DFT results

- Am3O3S (R-3): r²SCAN V_zz at the O nucleus 0.68 ×10²¹ V/m², η_Q(O) 0.76, magnitude of the O quadrupole coupling constant 0.422 MHz, highest NQR transition frequency for O 0.116 MHz, V_zz at the S nucleus 2.61 ×10²¹ V/m², η_Q(S) 0.00
- Rb2SiTeSeS (C2/m): r2SCAN+rVV10 V_zz at the Si nucleus -2.46 ×10²¹ V/m², η_Q(Si) 0.84, V_zz at the Te nucleus 51.1 ×10²¹ V/m², η_Q(Te) 0.12, V_zz at the Se nucleus 30.0 ×10²¹ V/m², η_Q(Se) 0.15
- gadolinium yttrium oxide GdYO3 (Pnma): r²SCAN V_zz at the Gd nucleus -23.0 ×10²¹ V/m², η_Q(Gd) 0.81, magnitude of the Gd quadrupole coupling constant 707 MHz, highest NQR transition frequency for Gd 391 MHz, V_zz at the Y nucleus 7.37 ×10²¹ V/m², η_Q(Y) 0.54
- C14H16N2O8Zn (P-1): r2SCAN+rVV10 V_zz at the N nucleus 4.40 ×10²¹ V/m², η_Q(N) 0.20, magnitude of the N quadrupole coupling constant 2.17 MHz, highest NQR transition frequency for N 1.74 MHz, V_zz at the Zn nucleus 4.41 ×10²¹ V/m², η_Q(Zn) 0.49